Compound & Space group & Case & Theory & Result \\
\hline
CrTe$_3$ & P2$_1$/c & (100) slab, terminated by Te over 2 Te & r2SCAN+rVV10 & outer atoms move out from slab middle (Te) 0.00 Å \\
GeNiPt$_2$ & Fmmm & (111) slab, terminated by Pt over PtGe & r2SCAN & outer atoms move out from slab middle (Pt) -0.14 Å \\